Calculated properties

[r²SCAN+rVV10] a free-standing (100) film of 6 cation layers cut from polar orthorhombic (Pca21) HfO2, polar axis c, at -1.5% biaxial strain, bare (remark: not checked against measurements): film-center polar displacement along the bulk polar direction divided by the bulk polar displacement = 87 %, in-plane polar displacement of cations relative to anions at the film centre (magnitude) = 0.267 Å, absolute out-of-plane polar displacement of the cations with respect to the anions at mid-film = 0.000 Å
[r²SCAN+rVV10] slab model of the orthorhombic Pca21 ZrO2 (111) surface (free-standing, 5 cation layers), polar axis [001], 46 Å² surface cell with 1 × (N substituted for O on the P+ surface, H⁺ adsorbed on the P− surface) (remark: not checked against measurements): film-center polar displacement along the bulk polar direction divided by the bulk polar displacement = 101 %, in-plane polar displacement of cations relative to anions at the film centre (magnitude) = 0.229 Å, mid-film polar displacement δz (cations relative to anions, z toward the positive face) = 0.181 Å
[r²SCAN+rVV10] slab model of the orthorhombic Pca21 Hf0.5Zr0.5O2 (101) surface (free-standing, 8 cation layers), Ps along c, interleaved Hf and Zr atomic layers, double-sided H2O adsorption, 1 per side per 37 Å² cell (remark: not checked against measurements; it may have no barrier to the lower form; only metastable): film-center polar displacement along the bulk polar direction divided by the bulk polar displacement = 51 %, in-plane polar displacement of cations relative to anions at the film centre (magnitude) = 0.154 Å, mid-film polar displacement δz (cations relative to anions, z toward the positive face) = 0.055 Å
[r²SCAN+rVV10] freestanding (11-20)-oriented film of wurtzite GaN (P63mc, 10 cation layers thick), clean film held at +2% biaxial lattice strain (remark: not checked against measurements): film-center polar displacement along the bulk polar direction divided by the bulk polar displacement = 100 %, in-plane polar displacement of cations relative to anions at the film centre (magnitude) = 0.663 Å, absolute out-of-plane polar displacement of the cations with respect to the anions at mid-film = 0.000 Å
[r²SCAN+rVV10] a free-standing (0001) film of 3 cation layers cut from wurtzite (P63mc) ZnO, 2×2 cell, with 2 × (F⁻ added on the positive face and H⁺ added on the negative face) per 36 Å² cell (remark: not checked against measurements): film-center polar displacement along the bulk polar direction divided by the bulk polar displacement = 102 %, in-plane polar displacement of cations relative to anions at the film centre (magnitude) = 0.008 Å, mid-film polar displacement δz (cations relative to anions, z toward the positive face) = 0.636 Å
[r²SCAN+rVV10] a free-standing (11-20) film of 10 cation layers cut from wurtzite (P63mc) AlN, with 3 HF taken up on each face per 27 Å² cell (remark: not checked against measurements): film-center polar displacement along the bulk polar direction divided by the bulk polar displacement = 101 %, in-plane polar displacement of cations relative to anions at the film centre (magnitude) = 0.591 Å, absolute out-of-plane polar displacement of the cations with respect to the anions at mid-film = 0.000 Å